Simulation summary

r2SCAN on r2SCAN+rVV10 geometries predicts that a Br atom (in Br3Hf; bonded to Hf, and to Si of the surface) of reacted HfBr4 (split into Br3Hf (on O and Si) and Br (on Si)) on dried a-SiO2 with strained, exposed Si atoms and 1.4 free OH groups per nm² (adsorbed at a surface density of 0.69 × 10¹⁴ per cm²) (remark: one small patch, and a learned potential made the glass; the surface is metastable, as it has a lower form; other products may be lower) has a Bader atomic charge q(Br) in the electronic ground state of -0.67 e, a q_Bader(Br) with the core hole (hole charge included) of 0.06 e and a gain in QTAIM electron population of the adsorbate due to the core hole (exaggerates the charge transfer) of 0.22. RPBE on rescaled r2SCAN geometries gives the In-Pt pair (In on Cu's site and Pt on Cu's site) in Cu (Fm-3m) (108-site supercell, 2.66 Å apart, on lattice sites 2.53 Å apart, sharing 4 host neighbours) (remark: the same calculation in r2SCAN missed its lab check on indium's pairs in Cu and Ag) a binding energy of the complex (positive if association is favoured) of 0.057 eV. r2SCAN+rVV10//rev-vdW-DF2 predicts that MoOCl3 adsorbed on Mo(110) already carrying 5.3 O adatoms per square nanometre (1.12 nm² of surface per periodic cell) (remark: the same calculation in rev-vdW-DF2 missed its lab check on clean surfaces; it may split as it lands) has an E_ads (negative if bound) of -4.77 eV. transition-state theory on optB88-vdW//r2SCAN+rVV10 gives MoO2Br2 adsorbed on Si(100)-(2×1) with two H per dimer, one on each dimer atom (cell footprint 1.18 nm²) (remark: not checked against measurements) a lg(k_des/s⁻¹), molecular desorption, T = 150 °C of 11.5 and a lg(k_des/s⁻¹), molecular desorption, T = 250 °C of 12.6. HSE06 predicts that Li on C's site in 3C-SiC (F-43m) has a (+1/0) charge transition level above the VBM of 2.18 eV and a (+1/0) charge transition level below the CBM of 0.05 eV. harmonic transition-state theory on rev-vdW-DF2 gives BH2OC(CH3)(CHC(CH3)(O))* → BH2* + acac* on Ir(211) (acac: acetylacetonate) (remark: this method missed its lab check on barriers; the barrier may be far too high, as the path may not begin at the reactant's lowest pose; the saddle is mainly another motion than the bond's breaking; further bonds break past the saddle) a log10 of the site-normalized backward rate constant in s⁻¹ at unit coverages, 300 °C of 4.1 and a reactive sticking coefficient at 300 °C (log10) of 0.0. ωB97M(2) with measured sublimation enthalpies and rev-vdW-DF2's formation energy of the solid predicts that the deposition of MoSi2(s) from MoF6(g) and 7/2 SiH3Cl(g), releasing 3/2 SiF4(g), 7/2 H2(g) and 7/2 HCl(g) (remark: the same calculation in ωB97M-V missed its lab check) has a ΔH_rxn(298 K) of -7.41 eV. r2SCAN on r2SCAN+rVV10 geometries gives a freestanding Hf0.5Zr0.5O2 membrane with (100) faces and 6 cation layers, derived from the polar oIII polymorph (Pca2_1) (unpassivated surfaces, 1×2 in-plane supercell, polar direction c, Hf and Zr ordered in alternate layers) (remark: not checked against measurements) a surface energy (mean of both faces) of 1.60 J m⁻², an energy difference E − Em (m: bulk monoclinic P21/c phase) of 479.6 meV per cation, an energy of the uncleaved crystal above the bulk monoclinic phase (space group P21/c) of 54.6 meV per cation and an E_vac at the face with positive polarisation charge referenced to E_vac at the face with negative polarisation charge of -0.19 eV. HSE06 on r2SCAN geometries gives germanium (space group Fd-3m) substitutionally doped with arsenic to 6.8×10²⁰ atoms/cm³ (1.56 atomic percent) (periodically doped with neutral impurities, r2SCAN cell parameters from before doping, excluding SOC, CB edge read at the L point) (remark: not checked against measurements) a n/ND of 1. HSE06 on r2SCAN geometries gives a Zn atom (bonded to 4 O at 1.91 to 2.03 Å) in a-InGaZnO4 cooled at a rate of 3 × 10¹² K/s (sample 4, generated by quenching, no defect introduced) (remark: such values missed their lab check; a learned potential made the glass) a ⁶⁷Zn NQCC (C_Q) of -23.9 MHz. r2SCAN-D4//ωB97X-D3(BJ) predicts that the gas-phase DEA reaction IrOI2 + e⁻ → IrI2⁻ + O (remark: not checked against measurements; includes a large, rough spin-orbit shift) has a thermochemical threshold at 0 K of 1.70 eV. LAK + Landauer transport predicts that an hcp Hf bicrystal boundary of symmetric tilt type, GB plane (11-22), tilt axis [1-100] (remark: the same calculation in r2SCAN missed its lab check) has a specific resistance of 3.66 fΩ m², a mean reflection coefficient for electrons of 65.4 % and a Landauer G/A of 0.1787 ×10¹⁵ S/m². r2SCAN with spin–orbit coupling gives AlAu2Zr3 (No. 227) (r2SCAN lattice parameters and atomic positions) a ballistic-limit conductance per cross-sectional area, current crossing the (001) plane of 0.225 ×10¹⁵ S/m², a ballistic-limit conductance per cross-sectional area, current crossing the (110) plane of 0.220 ×10¹⁵ S/m² and a ballistic-limit conductance per cross-sectional area, current crossing the (111) plane of 0.223 ×10¹⁵ S/m². transition-state theory with Eckart tunneling on ωB97M-V//ωB97X-D3(BJ) predicts that the gas-phase abstraction pathway from GeCl2 + H to GeCl + HCl (remark: overstated, as the saddle lies below the reactants; the pair may be trapped as a complex) has a log10 of the high-pressure-limit rate constant (cm³ molecule⁻¹ s⁻¹) at 100 °C of -9.8, a log10 of the high-pressure-limit rate constant (cm³ molecule⁻¹ s⁻¹) at 200 °C of -9.9, a log10 of the high-pressure-limit rate constant (cm³ molecule⁻¹ s⁻¹) at 300 °C of -10.0 and a log10 of the high-pressure-limit rate constant (cm³ molecule⁻¹ s⁻¹) at 400 °C of -10.0. r2SCAN+rVV10//rev-vdW-DF2 gives the elementary step CH2NH2* → CH2* + NH2* on CoAl(110) with mixed Al/Co termination (remark: the same calculation in rev-vdW-DF2 missed its lab check; the slab's lower magnetic state isn't used) an Ea from the adsorbed reactant of 0.72 eV. r2SCAN+rVV10 predicts that tetragonal (P42/nmc) HfO2 with Y on 12.5% of the cation sites and F on 6.25% of the anion sites (stress-free, one quasi-random Hf28Y4O60F4 cell) (remark: the tetragonal cell is distorted, and is tetragonal only on average) has a Z*(Y), mean of 3.91 e, a Z*(Hf), mean of 5.16 e, a Z*(O), mean of -2.57 e and a Z*(F), mean of -1.56 e.